Computed values

We ran RPBE//rev-vdW-DF2 on the gas-to-solid reaction forming one PtSi(s) from PtCl2(CO)2(g) and 3 SiH2Cl2(g), with 2 SiCl4(g), 2 CO(g) and 3 H2(g) as by-products (remark: this method missed its lab check, putting depositions too far uphill) and found that its reaction energy without zero-point or thermal corrections is -1.28 eV, its ΔG at 200 °C with each gas at 1 bar is -2.89 eV, its ΔG at 300 °C with each gas at 1 bar is -3.18 eV and its ΔG at 400 °C with each gas at 1 bar is -3.47 eV.
We ran optB88-vdW//rev-vdW-DF2 on the reaction WOF4(g) + 5 SiH2I2(g) → WSi2(s) + 2 SiF2(g) + SiO(g) + 10 HI(g) (remark: this method missed its lab check, putting depositions too far uphill) and found that its reaction energy without zero-point or thermal corrections is 7.25 eV, its ΔG at 200 °C with each gas at 1 bar is 2.38 eV, its ΔG at 300 °C with each gas at 1 bar is 1.48 eV and its ΔG at 400 °C with each gas at 1 bar is 0.58 eV.